First-principles data

## Ga2Sb2Se3 (R3m)
r2SCAN+D4 results
mean atomic volume: 27 Å3/atom

## CaV5O7 (P21)
r2SCAN+U results
total magnetic moment per atom: 0.0 μB per atom

## K2O (I41/amd)
r²SCAN results
calculated lowest direct bandgap: 0.64 eV

## CFeMn3 (Pm-3m)
r²SCAN results
enthalpy of formation: 0.1 eV/atom

## MgN4Ta2 (I-42d)
r²SCAN results
mean atomic volume: 12 Å3/atom

## ZrAsF (P4/nmm)
r2SCAN+rVV10 results
mean atomic volume: 20 Å3/atom

## N15NaSc3Ti5V6 (C2)
PBEsol results
mean atomic volume: 9 Å3/atom

## YIF8 (I-4m2)
the learned potential PET-MAD, at its own relaxed structure and not DFT's results
volume V after geometry optimisation with a machine-learned force field: 13.24 Å3/atom
ML-potential energy of formation for structures optimised with the same potential: -2.625 eV/atom
ML-potential decomposition energy (negative if stable, all structures relaxed with the same potential): 159 meV atom⁻¹

## Al13In6Mn3O36Sc2 (Cm)
r²SCAN results
largest site-resolved magnetic moment: 2.96 Bohr magnetons
volume magnetization μ0M: 0.08 T
ferromagnetic stabilization energy relative to the lowest competing magnetic order: -213 meV per magnetic atom

## Ni5Pd3 (P4/mmm)
r²SCAN results
density ρ: 10.36 g/cm³
formation energy ΔEcp relative to the most competing phases: 48 meV atom⁻¹
cohesive energy Ec: 4.41 eV/atom
electronic density of states at the Fermi level N(EF): 1.10 per eV per atom

## CuMgOF2 (P1)
r²SCAN results
mean atomic volume: 11 Å3/atom

## Ga2PV5 (I4/mcm)
r²SCAN results
remark: the magnetic order is undecided
largest site-resolved magnetic moment: 0.44 Bohr magnetons
volume magnetization μ0M: 0.00 T
absolute spin polarisation at the Fermi level: 0.00 %
ferromagnetic stabilization energy relative to the lowest competing magnetic order: -1 meV per magnetic atom

## (112) PbSe2Sr2Te surface (I4/mmm)
r2SCAN+rVV10 results
surface energy: 0.5 J m-2

## LaYHfSe5 (P212121)
r2SCAN+rVV10 results
density ρ: 6.97 g/cm³
formation energy ΔEcp relative to the most competing phases: 22 meV atom⁻¹
cohesive energy Ec: 5.59 eV/atom

## PNO4 (P21)
r2SCAN+rVV10 results
total magnetic moment per atom: 0.0 μB per atom

## LiSiBO4 (Pc)
r²SCAN results
B0: 99 GPa

## Mn4TaTi (P63mc)
r²SCAN results
mean atomic volume: 14 Å3/atom

## As2BeCdSn2 (P63mc), start: HSE06
G0W0@HSE06 with spin-orbit coupling results
energy margin of the topological classification (G0W0): 0.44 eV
E_inv (G0W0, negative for inverted bands): -1.21 eV
lasting inversion energy E_inv at the G_0W_0 level: -0.44 eV

## Ge3N5Sc (Pnma)
r²SCAN results
mean atomic volume: 12 Å3/atom

## SrMn2PtTe6 (P-3m1)
r²SCAN results
total magnetic moment per atom: 0.0 μB per atom

## S3SiSn (C2/m)
rev-vdW-DF2 results
mean atomic volume: 24 Å3/atom

## (11-20) Co3GaGe2Ti3 surface (P-62m)
r²SCAN results
surface energy: 2.4 J m-2

## Ni2AlO4 (Fd-3m), (310) surface
r²SCAN results
surface energy: 1.5 J m-2

## Ca2CdMg3NiS7 (R3m)
HSE06 results
calculated energy band gap: 2.6 eV

## Co2MoNbS6 (C2/m)
r2SCAN+rVV10 results
density ρ: 5.10 g/cm³
formation energy ΔEcp relative to the most competing phases: 21 meV atom⁻¹
cohesive energy Ec: 5.01 eV/atom
electronic density of states at the Fermi level N(EF): 0.14 per eV per atom

## Fe2Pd3Al6 (P-3m1)
r²SCAN results
mean atomic volume: 14 Å3/atom

## Ge2Se4Ta (P1)
r2SCAN+rVV10 results
mean atomic volume: 23 Å3/atom

## Bi2SeSi2 (P-3)
r2SCAN+rVV10 results
enthalpy of formation: -0.1 eV/atom

## K3Mn5Al2TiO16 (P1)
r2SCAN+rVV10 results
remark: the magnetic order is undecided
total magnetic moment per atom: 0.3 μB per atom

## VNi3P3 (P21/m)
r2SCAN+rVV10 results
remark: the magnetic order is undecided
total magnetic moment per atom: 0.0 μB per atom

## LiFe5O8 (P4332)
r2SCAN+U results
largest site-resolved magnetic moment: 3.92 Bohr magnetons
volume magnetization μ0M: 0.40 T
ferromagnetic stabilization energy relative to the lowest competing magnetic order: -265 meV per magnetic atom
experimental value: saturation magnetisation 0.39 T (saturation)

## wolframite-type InVO4 (P2/c)
a fit to the RPA's screening (on r2SCAN's bands) results
screening parameter μ: 1.43 Å⁻¹